compound  case  method  remark  Fermi level above the amorphous SiO2 VBM at which charge states -2 and -3 have equal formation energy [eV]  separation between the amorphous SiO2 conduction-band edge and the -2/-3 trap level, EC − Et [eV]
near-interface V_Ga for SiO2 on polar-face Al0.25Ga0.75N  Al0.25Ga0.75N side of interface 1 (metal face (0001), against SiO2), 5.8 Å deep, coordinated by 4 N  HSE06  one site in one model; not converged with the cell's size; an unsure charge correction; this method missed its lab check  3.04  4.43